Simulation summary

| formula | case | method | remark | result |
|---|---|---|---|---|
| alpha-Al₂O₃ | substitutional P on the Al site, charge state +2, free-carrier scattering neglected, defect concentration 1 × 10²⁰ cm⁻³ | PBEsol (partly with r²SCAN force constants) + T-matrix and Boltzmann transport | the same calculation in r2SCAN missed its lab check on dopants that give free carriers; the defect's scattering is probably a little low | mode-averaged phonon-defect scattering rate at 2 THz with only the interatomic force constants (IFCs) perturbed 0.18 ns⁻¹; mode-averaged phonon-defect scattering rate at 3 THz with only the interatomic force constants (IFCs) perturbed 1.0 ns⁻¹; mode-averaged phonon-defect scattering rate at 4 THz with only the interatomic force constants (IFCs) perturbed 4.1 ns⁻¹; mode-averaged phonon-defect scattering rate at 6 THz with only the interatomic force constants (IFCs) perturbed 63 ns⁻¹; mode-averaged phonon-defect scattering rate at 8 THz with only the interatomic force constants (IFCs) perturbed 93 ns⁻¹; mode-averaged phonon-defect scattering rate at 12 THz with only the interatomic force constants (IFCs) perturbed 130 ns⁻¹ |
| InGaZnO₄ (amorphous, low density, 5.24 g/cm³) | O atom (bonded to 1 In, 1 Ga and 1 Zn; 2.00 Å from the defect) at interstitial H (charge +1; as a hydroxyl; nearest metals Ga at 2.3 Å, Zn at 2.5 Å, In at 2.6 Å, Ga at 2.8 Å and Zn at 3.4 Å) | LAK on r²SCAN geometries | such values missed their lab check; a learned potential made the glass; includes a lasting rearrangement of the glass | C_Q (e²qQ/h) of ¹⁷O 3.88 MHz |
| gas-phase dissociative electron attachment e⁻ + ZrCpBr2 → ZrBr2⁻ + Cp | - | B2GP-PLYP-D3(BJ)//ωB97X-D3(BJ) | not checked against measurements; a ground state's spin is unsure | thermodynamic threshold (T = 0 K) 3.42 eV |
| single Rh atom on free-standing graphene with a six-atom vacancy (one ring removed) whose 6 edge atoms are substituted by O | adsorbed state, 66-atom supercell of the sheet | r²SCAN+rVV10 | - | Φ (atom side) 3.90 eV |
| gas-phase reaction MoI4 + SiH4 → MoHI3 + SiH3I | - | transition-state theory on r²SCAN-D4//PBE0-D3(BJ) | not checked against measurements; oxidative addition wasn't searched | lg(k′/s⁻¹) at 200 °C and 100 Pa coreactant partial pressure, pseudo-first-order -7.4; lg(k′/s⁻¹) at 300 °C and 100 Pa coreactant partial pressure, pseudo-first-order -5.5; lg(k′/s⁻¹) at 400 °C and 100 Pa coreactant partial pressure, pseudo-first-order -4.2 |
| Rh(C₂H₄)(CO)₂ on the Al/Rh-terminated (110) surface of RhAl | - | optB88-vdW//rev-vdW-DF2 | the same calculation in rev-vdW-DF2 missed its lab check | formation energy ΔE_f with respect to solid rhodium and gaseous CH₄, H₂O and H₂ 3.42 eV |
| hydroxylated monoclinic HfO2(-111), with 2.3 terminal OH and 2.3 bridging OH per nm² | reaction O-H* + AlMe2(OiPr) → O-AlMe(OiPr)* + CH4 (first ligand exchange), calculated in a cell of 1.31 square nanometers | HSE06-D3(BJ)//r²SCAN+rVV10 | - | lowest unoccupied energy level of the product slab with respect to vacuum, without any gaseous by-product -1.58 eV |
| Ni(CH₂CHCH₂)₂* + H* → Ni(CH₂CHCH₂)* + CH₃CHCH₂* on NiSi(111) (Ni/Si termination) | - | r²SCAN+rVV10//rev-vdW-DF2 | this method puts whole depositions too far uphill | ΔE of reaction with adsorbates at infinite separation -1.10 eV |